Pt3Ni2Au (P4/mmm, No. 123) by HSE06 (remark: doubtful; without LO-TO splitting) → highest optical phonon frequency at Γ 249 cm^-1
GaAlB2N4 (R3m, No. 160), at 9 GPa by GGA-PBEsol (remark: without LO-TO splitting) → highest optical phonon frequency at Γ 1180 cm^-1
Na3LiCl3Br (P4/mmm, No. 123) by BEEF-vdW → bulk modulus B_0 25 GPa
TiW (Amm2, No. 38) by GGA-PBEsol → average DOS within approximately ±0.2 eV of the Fermi level 1.157 states/eV per atom
Ti2Ni3Al (P4/mmm) by PET-OMat-S (machine-learned potential) → cell volume per atom 13 Å³/atom
TiSiN2O (Cc, No. 9) by LDA → m_h* (harmonic average over directions) 1.859 mₑ
Au2GeSe3 (Imm2, No. 44) by LDA → cell volume per atom 24 Å³/atom
CuAuBi3 (P2_1/m, No. 11) by PET-OMat-S (machine-learned potential) → softest optical mode frequency at q = 0 (negative if unstable) 30.17 cm^-1